* La3Au3Bi4 in I-43d, No. 220, magnesium-for-lanthanum substitution, at the defect's most favorable μ limit: r²SCAN+rVV10 with HSE06 band edges formation energy (charge 0, Fermi level at VBM) 1.43 eV, formation energy (charge -1, Fermi level at VBM) 1.44 eV
* alpha-Al2O3 in R-3c, No. 167, interstitial nickel, at the defect's most favorable μ limit: r²SCAN with HSE06 band edges formation energy (charge -2, Fermi level at VBM) 22.65 eV
* Lu2WO6 in P212121, No. 19, zirconium-for-lutetium substitution, under growth conditions most conducive to the defect, on the 4a site at (0.01, 0.1, 0.47): r²SCAN with HSE06 band edges (remark: further charges may be stable) formation energy (charge +1, Fermi level at VBM) -3.37 eV, formation energy (charge 0, Fermi level at VBM) 0.51 eV
* Mg4ZnO5 in C2/m, No. 12, interstitial zinc, at the defect's most favorable μ limit: r²SCAN with HSE06 band edges (remark: further charges may be stable) formation energy (charge +2, Fermi level at VBM) 0.19 eV, formation energy (charge +1, Fermi level at VBM) 4.03 eV, formation energy (charge 0, Fermi level at VBM) 8.36 eV